Computed values

| formula | space group | system | functional | remark | formation energy [eV] |
|---|---|---|---|---|---|
| HfAgZn | P-62m | neutral silver vacancy (next to 2 Ag, 6 Hf and 3 Zn), 27-atom cell, from the pure elements | PET-MAD-S 1.6 (machine-learned potential) | - | 1.13 |
| TaWS2Se2 | - | neutral sulfur vacancy (next to 2 Ta and 1 W) in a sheet, 36-atom cell, from the pure elements | LDA | doubtful: it includes the strain energy of another functional's geometry | 3.49 |
| Sc4IrPt2Zn | R-3m | neutral scandium vacancy (8-fold site), 32-atom cell, from the pure elements | r2SCAN+SOC | doubtful: it includes the strain energy of another functional's geometry | 1.73 |
| Ti2FeCoSb2 | R3m | neutral antimony vacancy (next to 1 Co and 3 Fe), 24-atom cell, from the pure elements | r2SCAN+rVV10 | doubtful | 5.02 |
| Sr2Pd3AgBi4 | P-4m2 | neutral palladium vacancy (5-fold site), 30-atom cell, from the pure elements | BEEF-vdW | doubtful: it includes the strain energy of another functional's geometry | 0.18 |
| WMoS4 | - | neutral sulfur-on-molybdenum antisite defect in a sheet, 24-atom cell, from the pure elements | r²SCAN | - | 6.49 |
| YZrMo4 | F-43m | neutral Y-on-Zr antisite, 24-atom cell, from the pure elements | HSE06 | doubtful: it includes the strain energy of another functional's geometry | 0.95 |
| Rb2TcF6 | P-3m1 | neutral rubidium self-interstitial, 27-atom cell, from the pure elements | PET-OMAD-S (machine-learned potential) | - | 0.17 |
| YbBi2O4I | P4/mmm | neutral bismuth vacancy, 32-atom cell, from the pure elements | TM | doubtful: it includes the strain energy of another functional's geometry | 7.70 |
| Au4GaSnSb2 | I4/mmm | neutral antimony vacancy, 32-atom cell, from the pure elements | SevenNet-0 (machine-learned potential) | - | -0.48 |
| CuAl5 | P-6m2 | neutral Al vacancy (site 2 of 3), 24-atom cell, Cu-rich | PBEsol | - | 0.55 |
| La2AuGa7 | P-4m2 | neutral lanthanum vacancy, 30-atom cell, from the pure elements | HSE06 | doubtful: it includes the strain energy of another functional's geometry | 3.82 |
| Pd9AuIn2 | P4/mmm | neutral In vacancy, 24-atom cell, from the pure elements | PBEsol | - | 3.49 |
| Sn2Ge3Te5 | Cm | neutral Te interstitial, 40-atom cell, from the pure elements | HSE06 | doubtful: it includes the strain energy of another functional's geometry | 2.46 |
| SnGe13C2 | Cm | neutral germanium vacancy (site 10 of 13), 48-atom cell, from the pure elements | HSE06 | doubtful: it includes the strain energy of another functional's geometry | -0.95 |
| BaLaNO | Pmc2_1 | neutral nitrogen vacancy, 32-atom cell, from the pure elements | r2SCAN+D4 | doubtful: it includes the strain energy of another functional's geometry | 2.86 |
| ScZrRu2 | Fm-3m | neutral ruthenium-on-zirconium antisite defect, 32-atom cell, from the pure elements | OFR2 | doubtful: it includes the strain energy of another functional's geometry | 2.62 |
| Ti2WCo | P4/mmm | neutral tungsten vacancy, 32-atom cell, from the pure elements | PBEsol | - | 2.24 |
| CaMgIn | Pnma | neutral calcium-on-magnesium antisite defect, 24-atom cell, from the pure elements | PBEsol | - | 0.30 |
| Zn3SSeTe | Imm2 | neutral selenium vacancy, 30-atom cell, from the pure elements | r²SCAN | doubtful: it includes the strain energy of another functional's geometry | 3.79 |
| In2Ga2S3Te | Pm | neutral In interstitial, 32-atom cell, from the pure elements | r²SCAN | - | 1.88 |
| Cu2Cr3SbSe8 | R-3m | neutral oxygen at an interstitial site, 28-atom cell, from the pure elements | PBEsol | - | -0.24 |
| Ca4HfNb3N8 | R-3m | neutral Ca vacancy (site 1 of 2), 32-atom cell, from the pure elements | SevenNet-0 (machine-learned potential) | - | 2.09 |
| InGaAs2 | R3 | neutral arsenic vacancy (site 1 of 4), 32-atom cell, from the pure elements | r2SCAN+rVV10 | - | 2.94 |
| Sr2Mg6Sn3 | P31m | neutral tin-on-magnesium antisite defect (10-fold site), 33-atom cell, from the pure elements | PBEsol | - | -0.45 |
| MgTi2Pd9 | P4/mmm | neutral titanium vacancy, 48-atom cell, from the pure elements | PET-OMat-S (machine-learned potential) | - | 3.81 |
| YPd4Sb2 | P42/mnm | neutral Sb vacancy, 28-atom cell, from the pure elements | r²SCAN | - | 1.94 |
| HfTa2Si2 | P4/mbm | neutral silicon vacancy, 40-atom cell, from the pure elements | PBEsol | - | 2.80 |
| CsNa5Bi2 | P3m1 | neutral sodium vacancy (next to 4 Bi, 1 Cs and 6 Na), 32-atom cell, from the pure elements | PBEsol | doubtful | 1.20 |
| InAl3N3P | Pm | neutral phosphorus vacancy, 32-atom cell, from the pure elements | WC | doubtful: it includes the strain energy of another functional's geometry | 2.56 |
| Li2YScSe4 | P2/m | neutral lithium vacancy (site 1 of 2), 32-atom cell, from the pure elements | LDA | doubtful: it includes the strain energy of another functional's geometry | 2.92 |
| Ti5MoCo4 | P4/mmm | neutral titanium vacancy (site 2 of 3), 40-atom cell, from the pure elements | r2SCAN+rVV10 | - | 2.79 |